Computed values

orthorhombic HoCd₃ (Cmcm); r²SCAN; average Bader volume per Ho atom: 18.4 Å³; average Bader volume per Cd atom: 24.4 Å³
rhombohedral CsK₂CeF₆ (R3); r²SCAN+U; average Bader volume per Cs atom: 37.9 Å³; average Bader volume per K atom: 20.2 Å³; average Bader volume per Ce atom: 19.3 Å³; average Bader volume per F atom: 19.2 Å³